Calculated properties

Calculations on C12H14N4O6Zn (space group P-1) (at 1 GPa) with DSH yield a computed band-gap energy of 5.97 eV.
Calculations on W4Nb2C3N3 (space group #156) with DFT-LDA yield an electronic DOS in a window of about ±0.4 eV centered on the Fermi energy of 0.274 states/eV per atom.
With r2SCAN meta-GGA, we obtain for PtCuGaCd (space group F-43m) a volume per atom of 15.4 A^3/atom.
With HSE06 hybrid DFT, we obtain for Cd4Hg2SeSTe4 (space group C222) (+0.5% biaxial strain in the (001) plane) a volume per atom of 32.6 A^3/atom.
With r2SCAN meta-GGA, we obtain for Sc3O (space group #167) a computed band-gap energy of 0.00 eV.
Calculations on Co3CuAl4 (space group P3m1) with rVV10 yield an electronic DOS in a window of about ±0.2 eV centered on the Fermi energy of 0.851 states/eV per atom, a spin polarisation in the vicinity of the Fermi level of -38.89 % and a maximum local spin moment of 1.386 μ_B.
Calculations on AlCr (space group #227) (-1.5% biaxial strain parallel to (110)) with r2SCAN meta-GGA yield a computed minimum direct band gap of 1.128 eV.
With HSE06 hybrid DFT, we obtain for AlPd7 (space group #139) a volume per atom of 14.7 A^3/atom.
With DFT (PBEsol), we obtain for NiPt4Ag5 (space group #47) a longitudinal wave velocity of the polycrystalline aggregate of 3.941 km s⁻¹, a polycrystalline transverse sound velocity of 1.561 km s⁻¹ and a θD^el of 212.0 K.
With HLE16, we obtain for Ti3Si4C7 (space group #160) (+2.4% biaxial strain parallel to (0001)) a reciprocal of the direction-averaged inverse hole effective mass of 2.860 m_0.
With HSE06 hybrid DFT, we obtain for CrHfN (space group #129) a bulk modulus of 270 GPa.
With rev-vdW-DF2, we obtain for Al5Ru (space group #164) an electronic DOS in a window of about ±0.2 eV centered on the Fermi energy of 0.452 states/eV per atom.
Calculations on Al2MoTi3 (space group #65) with DFT (PBEsol) yield a heat of formation of -0.38 eV per atom.
Calculations on Sc5Ga3N8 (space group Cmmm) with DSH yield a computed band-gap energy of 2.00 eV.
With r2SCAN meta-GGA, we obtain for AuIF6 (space group #225) (remark: doubtful: it includes the strain energy of another functional's geometry) an E − E(Immm) of 0.010 meV/atom.
With vdW-DF2, we obtain for ordered Ti0.5Hf2.5Ta2 (space group #123) a computed band-gap energy of 0.00 eV.